- ordered Mo0.75W0.25S2 in Imm2, no. 44: LDA (remark: doubtful) conduction-band effective mass 0.62 m0